DFT results

At the ωB97M-V/SMD//B3LYP-D4 with no outer waters level, aqueous [Ga(C6H5O7)(OH)(H2O)2]⁻ (octahedral, singlet, ligand bound by 1 alcohol O and 2 carboxyl O, protonated at carboxyl O; ligand, in any protonation state: citrate) shows an IAO partial charge of Ga of 1.28 e, an intrinsic atomic orbital charge on the citrate ligand of -2.09 e, an IAO charge on the hydroxide ligand of -0.58 e, a mean q_IAO per H₂O ligand of 0.20 e and a maximum hydrogen IAO charge of 0.440 e.

At the ωB97M-V/SMD//B3LYP-D4 with no outer waters level, [Ga(NO3)(OH)(H2O)4]⁺(aq) (octahedral, singlet, ligand bound by 1 O; ligand, in any protonation state: nitrate) shows an IAO partial charge of Ga of 1.35 e, an intrinsic atomic orbital (IAO) charge of the NO3 ligand of -0.66 e, a mean q_IAO per H₂O ligand of 0.22 e, an IAO charge on the hydroxide ligand of -0.55 e and a maximum hydrogen IAO charge of 0.450 e.

At the ωB97M-V/SMD//B3LYP-D4 with no outer waters level, [GaF2(H2O)4]⁺(aq) (octahedral, S = 0) shows an IAO partial charge of Ga of 1.43 e, an average IAO charge per F ligand of -0.66 e, a mean q_IAO per H₂O ligand of 0.22 e and a maximum hydrogen IAO charge of 0.447 e.

According to ωB97M-V/SMD//B3LYP-D4 with no outer waters, [Ga(CHO2)(H2O)5]²⁺ dissolved in water (octahedral, singlet, ligand bound by 1 carboxyl O; ligand, in any protonation state: formate) has an IAO partial charge of Ga of 1.39 e, an intrinsic atomic orbital (IAO) charge of the CHO2 ligand of -0.53 e, a mean q_IAO per H₂O ligand of 0.23 e and a maximum hydrogen IAO charge of 0.457 e.

According to ωB97M-V/SMD//B3LYP-D4 with no outer waters, [Ga(H2PO4)(OH)(H2O)4]⁺(aq) (octahedral, singlet, ligand bound by 1 phosphoryl O, protonated at phosphoryl O ×2; ligand, in any protonation state: phosphate) has an IAO partial charge of Ga of 1.34 e, an intrinsic atomic orbital (IAO) charge of the H2PO4 ligand of -0.57 e, a mean q_IAO per H₂O ligand of 0.20 e, an IAO charge on the hydroxide ligand of -0.56 e and a maximum hydrogen IAO charge of 0.444 e.

According to ωB97M-V/SMD//B3LYP-D4 with no outer waters, [Ga(NH2OH)(OH)(H2O)4]²⁺ dissolved in water (octahedral, singlet, ligand bound by 1 O on N, protonated at amine N; ligand, in any protonation state: hydroxylamine) has an IAO partial charge of Ga of 1.34 e, an intrinsic atomic orbital (IAO) charge of the NH2OH ligand of 0.28 e, a mean q_IAO per H₂O ligand of 0.23 e, an IAO charge on the hydroxide ligand of -0.53 e and a maximum hydrogen IAO charge of 0.451 e.

According to ωB97M-V/SMD//B3LYP-D4 with no outer waters, [Ga(NH3)2(OH)(H2O)3]²⁺ dissolved in water (octahedral, S = 0) has an IAO partial charge of Ga of 1.33 e, an IAO group charge q(NH₃), mean per ammine ligand of 0.31 e, a mean q_IAO per H₂O ligand of 0.21 e, an IAO charge on the hydroxide ligand of -0.57 e and a maximum hydrogen IAO charge of 0.444 e.

At the ωB97M-V/SMD//B3LYP-D4 with no outer waters level, aqueous [Ga(C4H5NO4)(H2O)3]⁺ (octahedral, singlet, ligand bound by 1 amine N and 2 carboxyl O; ligand, in any protonation state: L-aspartate) shows an IAO partial charge of Ga of 1.33 e, an intrinsic atomic orbital charge on the L-aspartate ligand of -1.05 e, a mean q_IAO per H₂O ligand of 0.24 e and a maximum hydrogen IAO charge of 0.451 e.

According to ωB97M-V/SMD//B3LYP-D4 with no outer waters, [Ga(C4H4O6)(H2O)4]⁺(aq) (octahedral, singlet, ligand bound by 1 alcohol O and 1 carboxyl O, protonated at alcohol O and carboxyl O; ligand, in any protonation state: L-tartrate) has an IAO partial charge of Ga of 1.34 e, an intrinsic atomic orbital charge on the L-tartrate ligand of -1.20 e, a mean q_IAO per H₂O ligand of 0.21 e and a maximum hydrogen IAO charge of 0.452 e.

At the ωB97M-V/SMD//B3LYP-D4 with no outer waters level, Ga(C2H7NO)(H2O)4³⁺ (aq) (octahedral, singlet, ligand bound by 1 alcohol OH and 1 amine N, protonated at coordinated alcohol O; ligand, in any protonation state: ethanolamine) shows an IAO partial charge of Ga of 1.38 e, an intrinsic atomic orbital charge on the ethanolamine ligand of 0.60 e, a mean q_IAO per H₂O ligand of 0.25 e and a maximum hydrogen IAO charge of 0.459 e.